First-principles data

At the ωB97X-D3(BJ) level, the TaF5 + N2H4 → Ta(NH2NH)F4 + HF TS (protolysis, gas phase) (reaction path with spin multiplicity 1) shows a H-F distance (forming bond) of 1.13 Å and a H-F Mayer bond order (forming bond) of 0.52.
According to ωB97X-D3(BJ), the product complex (PC) for RhF6 + N2H4 → Rh(NH2NH)F5 + HF (protolysis, gas phase) (2S + 1 = 4) has a H-F distance (bond that the reaction forms) of 0.96 Å and a H-F Mayer bond order (bond that the reaction forms) of 0.88.
At the ωB97X-D3(BJ) level, the gas-phase reaction HF + Si(NH2)3 → H + SiF(NH2)3 (second reactant: a molecular model of a K centre, which is a threefold Si with an unpaired electron; surface modeled: silicon nitride) shows a H-F distance (reacting bond in the first reactant) of 0.93 Å and a H-F Mayer bond order (reacting bond in the first reactant) of 0.97.
According to ωB97X-D3(BJ), the TS of the silylation AlF3(g) + SiHCl3(g) → Al(SiCl3)F2(g) + HF(g) (reaction path with spin multiplicity 1) has a H-F distance (forming bond) of 1.03 Å and a H-F Mayer bond order (forming bond) of 0.65.
According to ωB97X-D3(BJ), the reactant-complex minimum on the gas-phase potential energy surface for the protolysis TiF4 + HN(CH3)2 → Ti(N(CH3)2)F3 + HF (in the singlet electronic state) has a H-F distance (bond that the reaction forms) of 2.73 Å and a H-F Mayer bond order (bond that the reaction forms) of 0.00.
According to ωB97X-D3(BJ), the first-order saddle point on the gas-phase potential energy surface for HF + Si(NH2)(OSiH3)3 → NH3 + SiF(OSiH3)3 (singlet path; second reactant: a molecular model of an amino group on oxide; surface modeled: silicon oxynitride) has a H-F distance (breaking bond) of 1.49 Å, a H-F Mayer bond order (breaking bond) of 0.19, a Si-N distance (breaking bond) of 1.85 Å, a Si-N Mayer bond order (breaking bond) of 0.89, a H-N distance (forming bond) of 1.08 Å and a H-N Mayer bond order (forming bond) of 0.78.
According to ωB97X-D3(BJ), the reactant complex (RC) for MoOF4 + Si(OH)(OSiH3)3 → MoO(OSi(OSiH3)3)F3 + HF in the gas phase (singlet; second reactant: a molecular model of a lone silanol; surface modeled: silica) has a H-F distance (bond that the reaction forms) of 2.56 Å and a H-F Mayer bond order (bond that the reaction forms) of 0.00.
At the ωB97X-D3(BJ) level, the reactant-complex minimum on the gas-phase potential energy surface for the protolysis NbF5 + (CH3)3CNH2 → Nb((CH3)3CNH)F4 + HF (in the singlet electronic state) shows a H-F distance (bond that the reaction forms) of 2.54 Å and a H-F Mayer bond order (bond that the reaction forms) of 0.00.
At the ωB97X-D3(BJ) level, the TaF5 + H2O2 → Ta(OOH)F4 + HF TS (protolysis, gas phase) (reaction path with spin multiplicity 1) shows a H-F distance (forming bond) of 1.07 Å and a H-F Mayer bond order (forming bond) of 0.62.
According to ωB97X-V, the transition state of the gas-phase reaction MoOF4 + SiH3NHSiH3 → MoO(N(SiH3)2)F3 + HF (singlet path; second reactant: a molecular model of an imide bridge; surface modeled: silicon nitride) has a H-F distance (forming bond) of 1.14 Å and a H-F Mayer bond order (forming bond) of 0.54.
According to ωB97X-D3(BJ), the reactant complex (RC) for MoOF4 + Si(OOH)(OSiH3)3 → MoO(OOSi(OSiH3)3)F3 + HF in the gas phase (singlet; second reactant: a molecular model of a hydroperoxide; surface modeled: silica) has a H-F distance (bond that the reaction forms) of 1.99 Å and a H-F Mayer bond order (bond that the reaction forms) of 0.03.